When an O-on-N substitution (site 6 of 8) in ordered Ge<sub>0.5</sub>Si<sub>2.5</sub>N<sub>4</sub> (Pm, no. 6) (1 in 16) is calculated with DFT-PBEsol, the a is 7.693 Å, the b-axis lattice constant is 2.954 Å, the lattice constant c is 7.728 Å, the average distance from the dopant site to its 3 nearest neighbors is 1.811 Å and the relative change in volume per atom is 1.132 %.